First-principles data

compound & theory & remark & d-band center of surface-layer Ti relative to the Fermi level [eV] \\
\hline
Ru3Ti surface alloy on Ru(0001), confined to the top layer & r²SCAN+rVV10 & the added element's arrangement is assumed & 0.99 \\